LAK on r2SCAN geometries gives an O atom (bonded to 3 Ga; 2.83 Å from the defect) at an O vacancy (charge 0; the missing O was bonded to 3 Ga; nearest metals Ga at 1.4 Å, Ga at 1.7 Å, Ga at 2.5 Å, Ga at 3.3 Å and Ga at 3.4 Å) in amorphous Ga2O3 (a-Ga2O3) (remark: such values missed their lab check; a learned potential made the glass) a ¹⁷O quadrupolar coupling constant C_Q of 6.29 MHz. HISS gives interstitial O in amorphous InGaZnO4 of low density (5.24 g/cm³) (at a site where it rests at charge 0 as a peroxide ion, with O bonded to Zn at 1.96 Å, Zn at 2.10 Å, In at 2.23 Å, and O bonded to Zn at 2.01 Å, In at 2.32 Å) (remark: a learned potential made the glass; not checked against measurements, and a related check on crystals missed; a single hole may be bound too weakly; one site in one model; a lower form exists) a (2−/−) double acceptor level below the conduction band of 1.68 eV and a (2−/−) double acceptor level above the valence band of 1.85 eV. LAK on r2SCAN geometries gives a Zn atom (bonded to 5 O; 3.62 Å from the defect) at an O vacancy holding one H (charge -1; as H on metal; the missing O was bonded to 1 Ga and 3 Zn; nearest metals Ga at 1.7 Å, Zn at 1.9 Å, Zn at 2.1 Å, Zn at 2.3 Å and Ga at 3.5 Å) in amorphous Ga-Zn mixed oxide with a molar Ga-to-Zn ratio of 1:2 (remark: such values missed their lab check; a learned potential made the glass; metals trap two of the electrons, and in HSE06 such forms are almost never as stable as charge +1) a ⁶⁷Zn C_Q of -12.3 MHz. PBEsol on r2SCAN geometries gives the Bi_Au defect in AuAl2 (Fm-3m, No. 225) (remark: not checked against measurements) a dissolution energy of Bi with elemental bulk Bi and Au as reference states of 2.75 eV. PBEsol on r2SCAN geometries gives amorphous Cu50Ta50 with one Ta atom replaced by La (averaged over sites) (remark: not checked against measurements; a learned potential made the glass; only 2 sites gave a value) an E_sub (vs. bulk La and bulk Ta) of 1.65 eV. rev-vdW-DF2 gives SiCl4* scission to SiCl3* + Cl* on Si-terminated ZrSi2 (021) (axis convention c < a < b) (remark: not checked against measurements) a ΔEr (each adsorbed species calculated separately) of -1.69 eV. PBEsol predicts that Fe adatom at a close-packed Nb(110) step (remark: the same calculation in r2SCAN+rVV10 missed its lab check on barriers; the adatom is metastable, as it's lower once it enters or rearranges the surface) has a migration barrier on the upper terrace, by hopping of 0.344 eV, a hopping activation energy along the base of the step of 0.392 eV, a hopping barrier for interlayer transport down the step, measured from the upper-edge site of 1.216 eV, a ΔEES for the hopping mechanism, ETS(descent) − ETS(terrace) of 0.805 eV, an exchange barrier for interlayer transport down the step, measured from the upper-edge site of 0.227 eV and an ESB for descent by exchange (descent transition state relative to terrace transition state) of -0.184 eV. RPBE gives an ordered alloy with Bi on 1 of 8 N sites in AlN (P63mc, No. 186) (hexagonal wurtzite, P3m1-symmetric Al8N7Bi cell with no net charge, shear deformation in the (10-10)[-12-10] system, otherwise stress-free) (remark: not checked against measurements; earlier instabilities weren't tested) an ideal shear strength τ_max (first peak of true stress vs. strain) of 7.56 GPa, a critical engineering shear strain at the stress peak of 14.9 % and a relative change in ideal shear strength τ_max vs. the pure host of -57.9 %. CCSD(T)//ωB97X-D3(BJ) gives the gas-phase dissociative ionization e⁻ + ScEt2(OH) → ScEt2 + OH⁺ + 2 e⁻ (remark: not checked against measurements) a thermodynamic threshold energy at 0 K of 18.79 eV. r2SCAN+rVV10 with HSE06 band edges predicts that the Fe_i defect in hexagonal CdSe (remark: a lower state may be missing; spin-orbit coupling matters here, and is left out; less sure for a partly filled d or f shell) has a (+/2+) double donor level above the valence band of 1.02 eV and a (+/2+) double donor level below the conduction band of 0.57 eV. PBE0-D3(BJ)/SMD//B3LYP-D4 gives the aqueous cleavage of the Si-O bond of Si(OH)3-OSi(OH)2F (a cluster model of SiO2) by OH⁻ (3 further explicit waters, etchant at 1 mol/L, associative path) (remark: this method missed its lab check; the change with temperature is unreliable) a per-bond log10 TST rate (rate in s⁻¹) for 1 M etchant at T = 80 °C of 2.4. ωB97X-D3(BJ) gives the reactant complex of the gas-phase protolysis Al(CH3)2Cl + CH3CH(CH3)OH → Al(CH3CH(CH3)O)(CH3)Cl + CH4 (singlet) a H-C bond distance (bond that forms during the reaction) of 2.97 angstrom and a H–C Mayer BO (bond made in the reaction) of 0.00. r2SCAN predicts that Bi-doped 4H-SiC (P6₃mc, 0.781% of Si sites substituted, 3.8×10²⁰ cm⁻³) (periodically repeated neutral dopants, k site coordinated by 4 C, r2SCAN lattice constants of the pristine host, site symmetry 3m, no SOC) (remark: not checked against measurements; another form is close in energy, and other methods may prefer it) has a calculated mean energy of the majority-spin in-gap impurity band above the valence band maximum of 2.41 eV, a calculated energy of the in-gap impurity band bottom in the majority-spin channel with respect to the valence band edge of 2.16 eV, a calculated highest energy of the dopant-induced gap band in the majority spin channel with respect to the VBM of 2.54 eV, an electron filling of the in-gap majority-spin dopant band of 86 %, a Bi character of the majority-spin in-gap impurity band of 29 % and a weight on the first coordination shell of Bi of the majority-spin impurity band (IB) within the bandgap of 38 %. HSE06 gives Cl_O-H_i in monoclinic ZrO2 (charge +1, spin 1/2, on the O site with 3 Zr at a mean 2.09 Å, about C1 symmetry, nucleus: H with 1 O at 0.97 Å and 1 Zr at 2.39 Å, part of the defect, 2.7 Å from the atom with the most spin) (remark: this charge is never the stable one) a ¹H isotropic hyperfine coupling constant of 3.30 MHz, an axial component b of the ¹H hyperfine tensor (with A∥ = a + 2b) of 2.97 MHz, an atomic spin population (Voronoi partitioning) of 0.038 electrons, a s-orbital spin population in the atom's PAW sphere of 0.001 electrons and a spin-up minus spin-down p occupation in the atom's PAW sphere of 0.001 electrons. r2SCAN predicts that B_Ga-Cd_Ga in hexagonal GaN (charge -1, atom: B with 4 N at 1.57 to 1.71 Å, part of the defect) has a B Bader charge q (ground state) of 2.18 e. RPBE gives the Rh/TiN/Rh sandwich with fcc (111) metal and a 3-plane, N-terminated B1 TiN(111) interlayer (written from the bottom layer up, lattice-matched with 9:7:9 surface cells, strains up to 1.2%, close-packed rows misoriented by 19° at the lower interface and 19° at the upper, upper lead in the same crystal orientation as the lower) (remark: the same calculation in r2SCAN missed its lab check; an idealized interface) a Wa(TiN on bottom Rh) of 1.75 J m-2. PBEsol gives Cl diffusion along the Σ3 (110) twist grain boundary in bcc Mo (remark: the same calculation in r2SCAN missed its lab check) a segregation energy relative to the most stable site in bulk Mo (negative = favourable) of -0.50 eV. r2SCAN ΔSCF on HSE06 geometries predicts that an O atom (bonded to 1 P at 1.69 Å, 1 Ge at 1.93 Å and 1 Hf at 2.30 Å; bonded to the added P; 0.1 Å into the amorphous HfO2 from the interface) at a Ge dangling bond (backed by two Ge and one O) with P in place of the Ge (charge 0; 0.3 Å into the Ge from the interface) in a stack of HfO2/Ge(001) interface (remark: atoms' shifts narrowly missed their lab check; one small model of the interface; includes a wider rearrangement of the stack) has a change in the same atom's O 1s binding energy on introducing the defect of 0.61 eV. HSE06 gives As_Ga-V_Ga in cubic GaAs (spin magnetic moments of 0 and 1 μB in charge states -1 and -2, respectively) (remark: such energies were too low in their lab check) an E_abs for electron photoemission to the conduction band from q = -2 (vertical) of 0.27 eV and a vertical emission energy for radiative hole capture at charge state -2 of 1.08 eV. r2SCAN+rVV10 predicts that a top Al atom (originally bonded to 5 F) carrying 1 PEt3 on (01-12) surface of α-AlF3 at its pentacoordinate site (simulation cell with a 1.92 nm² cross-section parallel to the surface) has an Al Bader charge of 2.60 e, a summed ligand Bader charge of 0.15 e, a distance the Al atom is displaced outwards of 0.32 angstrom, a bond length from the Al atom to its nearest bonded surface atom of 1.80 angstrom and a number of surface bonds retained by the Al atom of 5. RPBE//r2SCAN+rVV10 predicts that the removal of one surface atom as NH3(g) on H/ZrN(100) with 14.3 H atoms nm⁻² adsorbed on the originally clean surface (simulation cell with a 0.84 nm² cross-section parallel to the surface) (remark: not checked against measurements; a rebuilt layer, which a real surface needn't reach; an upper bound) has a lowest-energy removal cost among the sites examined, any ligands taken off the surface of 1.06 eV. r2SCAN predicts that an O atom (bonded to 1 In and 3 Zn; 2.81 Å from the defect) at interstitial H (charge +1; as a hydroxyl; nearest metals In at 2.4 Å, Zn at 2.4 Å, Zn at 2.5 Å, Zn at 2.6 Å and Zn at 2.7 Å) in amorphous In-Ga-Zn oxide (In:Ga:Zn = 2:1:3) (remark: not checked against measurements; a learned potential made the glass; without the cell's charged background, about 0.2 eV higher per unit of positive charge; with the core hole its sign may differ) has an O 1s XPS binding energy shift (initial-state approximation) referenced to the mean of all O sites in the defect-free film of -0.47 eV and an initial-state chemical shift of the O 1s XPS binding energy from the same atom's defect-free value of 0.05 eV. r2SCAN + one-dimensional multiphonon theory with HSE06 coupling gives the Co_Ti defect in rutile (TiO2) (spin magnetic moments of 4 and 3 μB in charge states -1 and -2, respectively) (remark: the spin is unsure; a lower electronic state was found; depends on the cell's size; depends on where the coupling is taken; such values missed their lab check badly, and real capture can be far faster) a direct MPE electron capture cross section at 300 K (initial charge -1) of 1e-18 cm². LAK on r2SCAN geometries predicts that an O atom (bonded to 3 Ga; 3.06 Å from the defect) at interstitial H (charge -1; as a hydroxyl; nearest metals Ga at 2.4 Å, Ga at 2.4 Å, Ga at 2.5 Å, In at 2.6 Å and Ga at 2.8 Å) in amorphous In-Ga-Zn oxide (In:Ga:Zn = 1:4:1) (remark: such values missed their lab check; a learned potential made the glass; metals trap two of the electrons, and in HSE06 such forms are almost never as stable as charge +1; includes a lasting rearrangement of the glass) has a ¹⁷O quadrupolar coupling constant C_Q of 5.83 MHz. harmonic transition-state theory on r2SCAN+rVV10//rev-vdW-DF2 gives the surface reaction P(CH3)3* → P(CH3)2* + CH3* on θ-phase CuAl2(101) (Al/Cu termination) (remark: the same calculation in rev-vdW-DF2 missed its lab check on barriers) a base-10 logarithm of the forward reaction rate constant in s⁻¹ at 200 °C of -7.0, a base-10 logarithm of the forward reaction rate constant in s⁻¹ at 300 °C of -3.6, a base-10 logarithm of the forward reaction rate constant in s⁻¹ at 400 °C of -1.1, a base-10 logarithm of the per-site reverse rate constant in s⁻¹ at 300 °C and unit coverages of -6.3 and a log10 of the fraction of gas-phase collisions with the surface that lead to reaction at 300 °C of -7.8. r2SCAN gives an O atom (bonded to 1 In and 2 Ga; 2.59 Å from the defect) at an O vacancy (charge 0; the missing O was bonded to 3 In and 1 Ga; nearest metals In at 1.9 Å, In at 2.1 Å, In at 2.4 Å, Ga at 2.4 Å and Ga at 3.7 Å) in amorphous 3:2:1 indium-gallium-zinc oxide (remark: such values missed their lab check; a learned potential made the glass; it may ionize in a larger cell) a ¹⁷O quadrupolar coupling constant C_Q of 4.95 MHz and an EFG asymmetry parameter η of 0.79. RPBE on rescaled r2SCAN geometries predicts that an extra C atom in amorphous W36Si14N50 (in one cell, at the highest saddle of the easiest endless path, with nearby atoms N 1.96, W 1.97, W 2.09, W 2.13 Å away, without zero-point energy) (remark: not checked against measurements; a cell of the glass isn't fully settled; the settled glass's own saddles weren't calculated, which makes the barrier unsure; a most stable site has a host atom moved to another place, and a lower one may have been missed; for H in metallic glasses such barriers are mostly above the measured ones; a learned potential made the glass) has an energy barrier to diffusion E_diff of 3.59 eV. BEEF-vdW on rev-vdW-DF2 geometries predicts that an ordered monolayer of the carboxylic acid C7H5F9O2 (R-COOH → RCOO* + ½ H2, R = 1H,1H,2H,2H-perfluorohexyl) on unfunctionalized TiN(100) (remark: not checked against measurements; a small difference, which magnifies errors) has a reaction energy per additional molecule as coverage goes from 2.80 to 3.20 nm⁻² (negative if favourable) of -2.2 eV and a reaction energy per additional molecule as coverage goes from 3.20 to 3.74 nm⁻² (negative if favourable) of -2.8 eV. HSE06 predicts that Mg on Zn's site next to Sn on Zn's site in wurtzite ZnO (P63mc) (charge +1, spin 1/2, about Cs symmetry, nucleus: Mg with 4 O at 1.94 to 2.02 Å, part of the defect, 3.3 Å from the atom with the most spin) (remark: probably depends on the cell's size; the isotropic part lacks core polarization) has a ²⁵Mg Fermi contact term a_iso of -2.92 MHz and a b(²⁵Mg) = (A∥ − a)/2 of -0.09 MHz. optB88-vdW//rev-vdW-DF2 predicts that SiH3CH3* → CH3* + SiH3* on the Ni/Si-terminated NiSi(111) surface with 0.6 iPr-dad nm⁻² preadsorbed (1.54 nm² cell, iPr-dad: 1,4-diisopropyl-1,4-diazabutadiene) (remark: the same calculation in rev-vdW-DF2 missed its lab check on clean surfaces' barriers; an adsorbed state may be short-lived; a lower path, on which other bonds change too, may exist) has an activation energy from the adsorbed reactant of 1.77 eV. r2SCAN gives the Si_C substitutional defect near the SiO2-on-4H-SiC polar-face interfaces (model 3) (SiO2 on C-face 4H-SiC(000-1), interface 2, 3.0 Å deep in the 4H-SiC, site with 4 Si neighbours) (remark: one site in one model; the same calculation in HSE06 missed its lab check) a Fermi level above the 4H-SiC VBM at which charge states +1 and 0 have equal formation energy of 0.15 eV. rev-vdW-DF2 predicts that the band of the antisymmetric Mo-O stretch of O bonded to Mo and Rh (one mode per cell) at the reacting site after the step MoO2Cl2 → MoO2Cl* + Cl* on clean (111) surface of rhodium (cell covering 1.0 square nanometres) (remark: not checked against measurements; the product may have lower forms) has an out-of-plane IR intensity per cell of 0.0 km/mol.